First-principles data

Formula; Space group; System; Theory; Result
ZnHfP2; R3m; -; LAK; direction-averaged hole mass mh (harmonic mean) 0.602 m0
TaNbCN; Pmm2; +1% uniaxial strain along [010]; PET-OMat-S (machine-learned potential); V/N 11 Å³/atom